Calculated properties

With r²SCAN+rVV10, we obtain for the band of the antisymmetric N-H stretch of NH2 bonded to Si (4 modes per cell) at the reacting site before the step N-H* + HfCl4 → N-HfCl3* + HCl on Si(100)-(2×1), with one NH2 and one H on each dimer, and every NH2 on the same side of the row (1.2 nm² cell) a harmonic wavenumber (intensity-weighted mean) of 3568 cm-1, an anharmonic wavenumber (Morse estimate) of 3409 cm-1 and a harmonic wavenumber with D in place of H of 2629 cm-1. Calculations on the band of the antisymmetric deformation of CH3 bonded to Si (24 modes per cell) on α-cristobalite SiO2(101) surface with 2.4 trimethylsiloxy and 2.4 OH groups per nm² (1.6 nm² cell) with rev-vdW-DF2 (remark: such values missed their lab check in r2SCAN+rVV10; one of several forms of this termination) yield a harmonic wavenumber (intensity-weighted mean) of 1410 cm-1.